| crystal | space group | system | theory | remark | result |
|---|---|---|---|---|---|
| (001) calcium metagermanate perovskite surface | Pnma | 10.5 Å film | DFT-LDA | doubtful: it includes the strain energy of another functional's geometry | γ_surf 1.50 J/m^2 |
| Ca₄IrO₆ | R3̄c | F at the O position (FO), 1 in 24 | r2SCAN meta-GGA | - | substitution energy -1.18 eV |
| In₆AlP₇ | Cm | neutral P-site vacancy (VP) (site 4 of 4), 28-atom cell | r2SCAN meta-GGA | - | mean outward displacement of first-shell atoms from the defect site -0.134 Å; maximum host-atom displacement 0.458 Å |
| (001) Hf₆Fe₅Co surface | Immm | 6.6 Å film | r2SCAN meta-GGA | - | computed energy band gap 0.00 eV |
| MnFeB₈ | P2/m | - | v2-sregTM | - | magnetization M 0.05 Bohr magnetons per atom |
| SrMnGe | P4/nmm | (100) surface, 4.0 Å film | PBEsol+DMFT | - | maximum long-time d-shell magnetic moment in the paramagnetic phase 3.050 Bohr magnetons; max. instantaneous d moment 3.304 Bohr magnetons |
| ordered W₀.₅Mo₀.₅Ni | P4/mmm | vanadium at the W position, 1 in 8 | r2SCAN+rVV10 | - | DOS near EF (about ±0.4 eV) 0.907 states/eV per atom |
| Sc4Co2Au | R-3m | (0001) surface, 14.2 Å film | DFT-LDA | - | electron work function 2.93 eV |
| La₂RhPt₃Si₄ | P4̄m2 | Ni at the Si position (NiSi) (site 3 of 3), 25% Ni | HSE06 hybrid DFT | doubtful: the average over energy may be far from the value at the Fermi level itself, and can even change the other way | DOS near EF (about ±0.4 eV) 0.350 states/eV per atom |
| stannite-type Cu₂HgSiTe₄ | - | Ni at the Cu position (NiCu), 1 in 10 | DFT (PBEsol) | - | substitution energy 0.39 eV |
| FeCo₄Ni₇ | P1̄ | - | MEAM (force field) | - | atomic volume 11.1 Å³/atom |
| rock-salt tin selenide | - | Rh at the Sn position (RhSn), 1 in 27 | r2SCAN meta-GGA | doubtful: the moment doesn't fit the electron count, so bands are partly filled on this k-mesh | total magnetization of the cell 2 Bohr magnetons; largest local magnetic moment (spin contribution) 1.335 Bohr magnetons |
| Ni₃AuC | Pm3̄m | B at the C position (BC), 1 in 7 | DFT (PBEsol) | - | substitution energy -0.41 eV |
| Y₃Cu₂Ga₉ | C2/m | Al at the Ga position (AlGa) (6-fold site), 1 in 18 | r2SCAN meta-GGA | doubtful: the cells may differ in a second way, such as a distortion that only some of them made, so their differences needn't come from the stated change | DOS near EF (about ±0.4 eV) 0.303 states/eV per atom |
| La2Ir2Ni | Immm | - | BLYP | - | enthalpy of formation -0.71 eV atom⁻¹ |
| Rh2Ga2Ge | P-3m1 | - | N12 | - | DOS near EF (about ±0.2 eV) 0.534 states/eV per atom |
| LaZrNi8B2 | P6/mmm | Cu substituting for Ni (12-fold site), 1 in 24 | DFT (PBEsol) | - | DOS near EF (about ±0.4 eV) 0.611 states/eV per atom |
| La3AuAl3Si2 | P-62m | - | DFT (PBEsol) | - | K0 80 GPa |
| CaAg2S2 | P-3m1 | (11-20) surface, 10.3 Å film | r2SCAN+SOC | doubtful: it includes the strain energy of another functional's geometry | γ_surf 0.70 J/m^2 |
| (100) Co₂Cu₅ surface | Immm | 3.7 Å film | MS0 | doubtful: it includes the strain energy of another functional's geometry | γ_surf 2.03 J/m^2 |
| (100) Ti₄CO₅ surface | C2/m | 6.1 Å film | DFT-LDA | - | γ_surf 0.99 J/m^2 |
| Ba₂Sr₂Ca₃ | R3̄m | neutral Ca-on-Ba antisite (CaBa), 28-atom cell | optB88-vdW | - | DOS near EF (about ±0.4 eV) 1.405 states/eV per atom |
| ordered AlP₀.₅As₀.₅ | R3̄m | - | r2SCAN+D4 | - | computed energy band gap 0.00 eV |
| HgFeC4N4S4 | I-4 | neutral H interstitial, 28-atom cell, from the pure elements | DFT (PBEsol) | - | formation energy E_f 0.37 eV |
| Pt₂AgB | P2₁/m | Zn at the Ag position (ZnAg), 1 in 8 | BLYP | doubtful: it includes the strain energy of another functional's geometry | substitution energy -0.66 eV |
| Ba₃Pt₇Ga₂ | C2/m | Al at the Pt position (AlPt) (6-fold site), 1 in 21 | HSE06 hybrid DFT | doubtful: it includes the strain energy of another functional's geometry | substitution energy 0.04 eV |
| TiRhAl₅ | P4/mmm | - | r2SCAN+SOC | - | DOS near EF (about ±0.4 eV) 0.359 states/eV per atom |
| ScPdSi | P-6m2 | (11-20) surface, 8.4 Å film | r2SCAN meta-GGA | - | DOS near EF (about ±0.2 eV) 0.383 states/eV per atom |
| BaRhSbF | P4/nmm | - | r2SCAN meta-GGA | - | a 4.443 Å; unit-cell parameter c 9.295 Å; ρ 6.895 g/cc; average nearest-neighbor distance 2.627 Å; avg. distance from Rh to its 4 NNs 2.599 Å |
| (010) Ca₂GaSi surface | Amm2 | 6.6 Å film | vdW-DF-cx | - | electron work function 2.65 eV |
| MoCo₅Pt₆ | Immm | - | DFT (PBEsol) | - | enthalpy of formation -0.12 eV atom⁻¹ |
| Cr₃Mo₃Ge₂ | R32 | - | MS0 | - | computed energy band gap 0.00 eV |